Simulation summary

Compound & Symmetry & System & Method & Result & observed \\
\hline
Al2B6N5P3 & P3m1, No. 156 & ε_biax = -4.5% in the (0001) plane & PBEsol & strain-induced change in total energy 57.88 meV per atom; half-trace of the in-plane stress tensor (compression negative) -21.95 GPa & - \\
AgInSe2 & R-3m & - & r2SCAN+D3(BJ) & formation energy per atom -0.5 eV per atom & AgInSe2 (I-42d): formation enthalpy -241.8 kJ/mol \\
HfZrNbTe6 & P3m1 & +1.6% biaxial strain in the (0001) plane, other dimensions held & HSE06 & calculated bandgap 0.0 eV & - \\
Ni-Pt compound NiPt & R-3m, No. 166 & ε_biax = +0.75% in the (10-10) plane & EAM (force field) & volume per atom 13 Å^3/atom & - \\
VTiRh6 & P4/mmm & - & PET-MAD-S 1.6 (machine-learned potential) & formation energy per atom -0.6 eV per atom & - \\
W-Ag-Cu compound WAg2Cu & I4/mmm, No. 139 & - & r2SCAN+SOC & calculated bandgap 0.0 eV & - \\
Pt-Cu-Ga compound Pt2CuGa & Pmmm, No. 47 & - & PBEsol & isotropic Poisson ratio (VRH) 0.365; speed of sound (longitudinal, polycrystalline) 4.410 km s⁻¹; transverse sound velocity v_t of the polycrystalline aggregate 2.035 km s⁻¹; elastic Debye temperature θ_D 284.7 K & - \\
LiLa2CuO2S2 & P-4m2 & +0.8% biaxial strain in the (100) plane & PBEsol+D3 & strain-induced change in total energy 1.084 meV per atom; half-trace of the in-plane stress tensor (compression negative) 1.293 GPa & - \\